Calculated properties

With B3LYP-D4/C-PCM with no outer waters, we obtain for [Ce(O<sub>2</sub>)(H<sub>2</sub>O)<sub>7</sub>]2+ in water (distorted tricapped trigonal prismatic, singlet, ligand bound by 2 O; ligand, in any protonation state: peroxide) a distance from Ce to the nearest O donor atom of the ligand of 2.140 Å, a longest Ce–O_L distance of 2.147 Å, a shortest Ce–O<sub>w</sub> bond distance of 2.522 Å and a Ce–H2O bond length (max) of 2.619 Å.